First-principles data

compound  symmetry  method  result
Ti4NbNi  P4/mmm, #123  r²SCAN  Fermi-level DOS projected onto Ti 3d orbitals (per eV per Ti atom) 0.91; Fermi-level DOS projected onto Nb 4d orbitals (per eV per Nb atom) 1.41; Fermi-level DOS projected onto Ni 3d orbitals (per eV per Ni atom) 0.44
LaPd5Au2  I4/mmm, #139  r²SCAN  Fermi-level DOS projected onto La 5d orbitals (per eV per La atom) 0.28; Fermi-level DOS projected onto La 4f orbitals (per eV per La atom) 0.023; Fermi-level DOS projected onto Pd 4d orbitals (per eV per Pd atom) 0.11; Fermi-level DOS projected onto Au 5d orbitals (per eV per Au atom) 0.11
Ba2PtO4  I4/mmm, #139  r²SCAN  Fermi-level DOS projected onto Ba 5d orbitals (per eV per Ba atom) 0.039; Fermi-level DOS projected onto Pt 5d orbitals (per eV per Pt atom) 1.35; Fermi-level DOS projected onto O 2p orbitals (per eV per O atom) 0.35
MgRuZn4  Immm, #71  r²SCAN  Fermi-level DOS projected onto Ru 4d orbitals (per eV per Ru atom) 0.93; Fermi-level DOS projected onto Zn 3d orbitals (per eV per Zn atom) 0.008
Pr2AuP3  Pnma, #62  r²SCAN  Fermi-level DOS projected onto Pr 5d orbitals (per eV per Pr atom) 0.090; Fermi-level DOS projected onto Au 5d orbitals (per eV per Au atom) 0.042; Fermi-level DOS projected onto P 3p orbitals (per eV per P atom) 0.094
Nb2VFe  P4/mmm  r²SCAN  Fermi-level DOS projected onto Nb 4d orbitals (per eV per Nb atom) 0.54; Fermi-level DOS projected onto V 3d orbitals (per eV per V atom) 1.02; Fermi-level DOS projected onto Fe 3d orbitals (per eV per Fe atom) 0.55
PdAu  P2/m, #10  r²SCAN  Fermi-level DOS projected onto Pd 4d orbitals (per eV per Pd atom) 0.88; Fermi-level DOS projected onto Au 5d orbitals (per eV per Au atom) 0.15
BaInSi  Imma, #74  r²SCAN  Fermi-level DOS projected onto Ba 5d orbitals (per eV per Ba atom) 0.37; Fermi-level DOS projected onto In 5s orbitals (per eV per In atom) 0.041; Fermi-level DOS projected onto In 5p orbitals (per eV per In atom) 0.33; Fermi-level DOS projected onto Si 3p orbitals (per eV per Si atom) 0.16